Calculated properties

DFT-PBEsol predicts that Pt2Al (Pnma) has a mean density of states in a window of roughly ±0.4 eV centred on E_F of 0.369 states/eV per atom. HISS predicts that Sc3UCo6Ge2 (P3m1) (+3% biaxial strain in the (0001) plane) has a mean density of states in a window of roughly ±0.4 eV centred on E_F of 0.432 states/eV per atom, an energy relative to the unstrained structure of 14.51 meV per atom and a half-trace of the in-plane stress tensor (compression negative) of 6.542 GPa. r2SCAN+D3(BJ) gives C8H6P2O2Te4 (P-1) (at 1.5 GPa) a mean density of states in a window of roughly ±0.4 eV centred on E_F of 0.098 states/eV per atom. vdW-DF-C09 predicts that Ni2CuAuS8 (C2/m) has a mean density of states in a window of roughly ±0.4 eV centred on E_F of 0.445 states/eV per atom.